Computed values

At the GFN1-xTB (tight binding) level, InGa2Al3As6 (No. 8) shows a cell volume per atom of 23 A^3/atom. According to MS2, zinc-blende Si0.5Ge0.5 has a cell volume per atom of 21 A^3/atom.